Simulation summary

Q: What does DFT-PBEsol give for Nb₂NdCsO₇ (Pmc2₁, orthorhombic)?
A: The compression modulus is 71 GPa.

Task: estimate the DFT-r2SCAN result for Zn₂OsNi₁₂Fe (P4/mmm, tetragonal).
Answer: calculated density 10.11 g cm⁻³, E_coh per atom 4.53 eV per atom and DOS at the Fermi level 0.671 per eV per atom

Q: What does DFT-r2SCAN give for TiHfSr₂O₆ (P2₁/c, monoclinic)?
A: The formation enthalpy is -3.5 eV per atom.

Task: estimate the DFT-r2SCAN result for InRbTe₂ (I4/mcm, tetragonal).
Answer: calculated density 5.05 g cm⁻³, formation energy ΔE_cp relative to the most competing phases -65 meV per atom and E_coh per atom 2.82 eV per atom

Q: What does DFT-r2SCAN give for the (101) facet of orthorhombic palladium monogermanide?
A: The vacuum work function is 4.8 eV.

Task: estimate the DFT-r2SCAN result for SrSc2Hf4S12 (C2/m).
Answer: formation enthalpy -2.0 eV per atom

Task: estimate the RPBE result for In₆Ir₃Te (Fmm2, orthorhombic) (remark: +0.63 eV and +0.58 eV on other faces).
Answer: energy of oxygen adsorption with the revised Perdew–Burke–Ernzerhof (RPBE) functional 0.90 eV

Task: estimate the r2SCAN+rVV10 result for Mg₂₅Cs₂H₅₂ (P1, triclinic).
Answer: magnetic moment per atom 0.0 Bohr magnetons per atom